First-principles data

Ti-substituted Pca2₁ HfO2, 6.25% of cation sites, clamped to the polar phase's (001) plane at +3% biaxial strain, in its own lowest orientation, one quasi-random Hf30Ti2O64 cell by DFT (r2SCAN) (remark: not checked against measurements) -> relative phase energy with the monoclinic film taken as zero 93.4 meV per formula unit
polar orthorhombic (Pca21) ZrO2 with Al on 6.25% of the cation sites and compensating vacancies on 1.56% of the O sites, clamped to the polar phase's (001) plane at +3% biaxial strain, in its own lowest orientation, one quasi-random Zr30Al2O63 cell by DFT (LDA) (remark: not checked against measurements) -> relative phase energy with the monoclinic film taken as zero 74.1 meV per formula unit
tetragonal (P42/nmc) HfO2 with Si on 6.25% of the cation sites, clamped to the polar phase's (001) plane at +2% biaxial strain, in its own lowest orientation, one quasi-random Hf30Si2O64 cell by DFT (r2SCAN) (remark: the same calculation in r2SCAN+rVV10 missed its lab check; the tetragonal cell is distorted, and is tetragonal only on average) -> relative phase energy with the monoclinic film taken as zero 53.7 meV per formula unit
antipolar orthorhombic (Pbca) Hf0.5Zr0.5O2 with Ge on 6.25% of the cation sites, clamped to the polar phase's (001) plane at +3% biaxial strain, in its own lowest orientation, one quasi-random Hf15Zr15Ge2O64 cell by DFT (LDA) (remark: not checked against measurements) -> relative phase energy with the monoclinic film taken as zero 114.9 meV per formula unit
silicon-doped Hf0.5Zr0.5O2, antipolar orthorhombic phase (Pbca), dopant concentration 6.25% of cation sites, clamped to the polar phase's (001) plane at -1% biaxial strain, in its own lowest orientation, one quasi-random Hf15Zr15Si2O64 cell by r²SCAN+rVV10 (remark: not checked against measurements; the monoclinic phase is strongly distorted) -> relative phase energy with the monoclinic film taken as zero 28.0 meV per formula unit
silicon-doped ZrO2, antipolar orthorhombic phase (Pbca), dopant concentration 6.25% of cation sites, clamped to the polar phase's (001) plane at 0% biaxial strain, in its own lowest orientation, one quasi-random Zr30Si2O64 cell by DFT (LDA) (remark: not checked against measurements) -> relative phase energy with the monoclinic film taken as zero 38.6 meV per formula unit
polar o-Hf0.5Zr0.5O2 with 6.25% of the cations replaced by Al and 1.56% of the O sites left vacant as compensation, clamped to the polar phase's (001) plane at +3% biaxial strain, in its own lowest orientation, one quasi-random Hf15Zr15Al2O63 cell by HSE06 on r²SCAN+rVV10 geometries (remark: not checked against measurements) -> relative phase energy with the monoclinic film taken as zero 89.8 meV per formula unit